First-principles data

Formula & Symmetry & System & Theory & Result \\
\hline
CrB-type NiB & - & biaxially strained by -3.6% in the (100) plane, cell otherwise fixed & CHGNet 0.3.0 (machine-learned potential) & energy relative to the unstrained cell 40.23 meV/atom; mean in-plane stress, positive in tension -26.14 GPa \\
Ta & Im-3m, #229 & biaxially strained by +1.5% in the (001) plane, cell otherwise fixed & PET-MAD-S 1.6 (machine-learned potential) & energy relative to the unstrained cell 7.257 meV/atom; mean in-plane stress, positive in tension 4.169 GPa \\
Li2ZrN2 & P-3m1 & +1.6% biaxial strain in the (0001) plane & MACE-MPA-0 (machine-learned potential) & energy relative to the unstrained cell 6.000 meV/atom; mean in-plane stress, positive in tension 5.645 GPa \\
wurtzite GaN & P63mc & -3% uniaxial strain along [0001], other dimensions held & PBE+rVV10L & energy relative to the unstrained cell 12.35 meV/atom; uniaxial stress, positive in tension -11.27 GPa \\